Q: What does PBE0-D3(BJ)/SMD//B3LYP-D4 give for the aqueous cleavage of the Hf-O bond of Hf(OH)F2-OHf(OH)3 (a cluster model of HfO2) by water (3 further explicit waters, in pure water, hydrolysis) (remark: this method missed its lab check; includes the metal's uptake of water; the metal may hold too few waters; forms with a further bridge, which can be much lower, were left out)?
A: The relative Gibbs energy of the pre-reactive complex (25 °C, separated reactants as zero) is -102.1 kJ/mol, the free energy barrier to Hf–O bond breaking measured from the isolated reactants at 25 °C is -47.1 kJ/mol and the Gibbs energy ΔG of the post-reactive complex relative to the reactants at infinite separation (25 °C) is -67.8 kJ/mol.

Task: estimate the PBE0-D3(BJ)/SMD//B3LYP-D4 result for the aqueous cleavage of the In-O bond of InCl2(H2O)-OIn(OH)2(H2O) (a cluster model of In2O3) by H3PO4 (3 further explicit waters, etchant at 1 mol/L, a path on which the metal first binds the new group) (remark: this method missed its lab check; includes the metal's uptake of water; the metal may hold too few waters; forms with a further bridge, which can be much lower, were left out).
Answer: relative Gibbs energy of the pre-reactive complex (25 °C, separated reactants as zero) -50.6 kJ/mol, Gibbs free energy of the intermediate (bond intact, new non-water ligand on the metal) relative to the separated reactants at 25 °C -77.8 kJ/mol, G(TS2) − G(separated reactants) for In–O bond breaking with H transfer at 25 °C -54.5 kJ/mol and Gibbs energy ΔG of the post-reactive complex relative to the reactants at infinite separation (25 °C) -66.9 kJ/mol